Calculated properties

| formula | case | functional | remark | result |
|---|---|---|---|---|
| a parallel bilayer of CdCl2 on ZrSe2 with its upper layer shifted 7/12 of the cell's long diagonal from AbC CaB stacking | sites lettered from the bottom, anions in capitals, strained to a common lattice, AbC AbC is at 1/3 | r2SCAN+rVV10 | not checked against measurements | E_rel (reference: AbC AbC stacking) 13.74 meV per unit cell; vertical separation between the closest atomic planes of neighboring layers 3.189 Å; electrostatic potential jump from the vacuum below to the vacuum above 35.7 mV |
| adsorbate-free Au(111) surface | ordered monolayer of the sulfonic acid C4H10O3S (R-SO3H → RSO3* + ½ H2, R = butyl), coverage 3.43 molecules nm⁻², 1 per surface cell | rev-vdW-DF2 | this kind of calculation missed its lab check; such changes were mostly too negative; without the herringbone reconstruction | coating-induced work function change 0.75 eV |